Calculated properties

The cubic stacking inclusion, four layers thick, on (0001) in aluminum nitride [P6_3mc, #186] (both boundaries taken together) was studied in LDA on r²SCAN geometries (remark: not checked against measurements), where its fault energy per unit area equals 403 mJ/m².